Crystal; Symmetry; Functional; Ratio of the second-greatest to the greatest of the three principal plasma energies; Share of sunlight that a flat surface absorbs [%]; Transmittance of daylight through a film 10 nm thick [%]; Plasmonic quality −ε1/ε2 at 633 nm; Reflectance at 633 nm [%]; Contrast of the reflectance between polarisations at 633 nm [points]
hafnium titanium carbide HfTi₅C₃; C2/m; DFT (r2SCAN); 0.91; 51; 31; 0.00; 41; 14